OFR2 predicts that C₇Ge₄Si in P3m1, trigonal (remark: doubtful: it includes the strain energy of another functional's geometry) has an enthalpy of formation of 0.8 eV atom⁻¹.